* tetragonal F8 Hf1 Li2 Pb1 in #82: r2SCAN with spin–orbit coupling valence-band spin splitting 2 meV, CB spin splitting 85 meV
* tetragonal Cd3 Cs4 F10 in #139: r2SCAN with spin–orbit coupling valence-band spin splitting 0.00 meV, valence-band spin-splitting coefficient α 0.00 eV Å, CB spin splitting 0.00 meV, spin-splitting coefficient α for conduction electrons 0.00 eV Å
* trigonal Mg1 N2 Zn2 in #164: r2SCAN with spin–orbit coupling valence-band spin splitting 0.00 meV, valence-band spin-splitting coefficient α 0.00 eV Å, CB spin splitting 0.00 meV, spin-splitting coefficient α for conduction electrons 0.00 eV Å
* C12H28Cd3N30O2 in C2: r2SCAN with spin–orbit coupling valence-band spin splitting 0.00 meV, CB spin splitting 0.00 meV
* tetragonal Li2 Ra1 Se2 in #139: r2SCAN with spin–orbit coupling valence-band spin splitting 0.00 meV, valence-band spin-splitting coefficient α 0.00 eV Å, CB spin splitting 0.00 meV, spin-splitting coefficient α for conduction electrons 0.00 eV Å
* simmonsite (Na$_{2}$LiAlF$_{6}$): r2SCAN with spin–orbit coupling valence-band spin splitting 0.00 meV, valence-band spin-splitting coefficient α 0.00 eV Å, CB spin splitting 0.00 meV, spin-splitting coefficient α for conduction electrons 0.00 eV Å
* trigonal ordered Ba$_{0.5}$Sr$_{0.5}$ZnOTe in #156: r2SCAN with spin–orbit coupling valence-band spin splitting 0.00 meV, CB spin splitting 5 meV, spin-splitting coefficient α for conduction electrons 0.30 eV Å
* monoclinic ordered Hf$_{0.5}$Ti$_{0.5}$IrSb in #6: r2SCAN with spin–orbit coupling valence-band spin splitting 0.00 meV, CB spin splitting 0.00 meV
* orthorhombic Au1 Ba2 O3 in #63: r2SCAN with spin–orbit coupling valence-band spin splitting 0.00 meV, valence-band spin-splitting coefficient α 0.00 eV Å, CB spin splitting 0.00 meV, spin-splitting coefficient α for conduction electrons 0.00 eV Å
* triclinic C$_{14}$H$_{18}$ClNO$_{2}$ in #2: r2SCAN with spin–orbit coupling valence-band spin splitting 0.00 meV, valence-band spin-splitting coefficient α 0.00 eV Å, CB spin splitting 0.00 meV, spin-splitting coefficient α for conduction electrons 0.00 eV Å
* cubic Lu1 Nb1 O6 Ra2 in #225: r2SCAN with spin–orbit coupling valence-band spin splitting 0.00 meV, valence-band spin-splitting coefficient α 0.00 eV Å, CB spin splitting 0.00 meV, spin-splitting coefficient α for conduction electrons 0.00 eV Å
* triclinic Ag2 H1 O9 P3 in #2: r2SCAN with spin–orbit coupling valence-band spin splitting 0.00 meV, valence-band spin-splitting coefficient α 0.00 eV Å, CB spin splitting 0.00 meV, spin-splitting coefficient α for conduction electrons 0.00 eV Å
* C16H8S4Se4 in P-1: r2SCAN with spin–orbit coupling valence-band spin splitting 0.00 meV, valence-band spin-splitting coefficient α 0.00 eV Å, CB spin splitting 0.00 meV, spin-splitting coefficient α for conduction electrons 0.00 eV Å
* trigonal K6 O1 Te2 in #164: r2SCAN with spin–orbit coupling valence-band spin splitting 0.00 meV, valence-band spin-splitting coefficient α 0.00 eV Å, CB spin splitting 0.00 meV, spin-splitting coefficient α for conduction electrons 0.00 eV Å
* BaCO3 in R3m: r2SCAN with spin–orbit coupling valence-band spin splitting 0.00 meV, CB spin splitting 0.00 meV
* rhombohedral Hf1 Mg1 N2 in #166: r2SCAN with spin–orbit coupling valence-band spin splitting 0.00 meV, valence-band spin-splitting coefficient α 0.00 eV Å, CB spin splitting 0.00 meV, spin-splitting coefficient α for conduction electrons 0.00 eV Å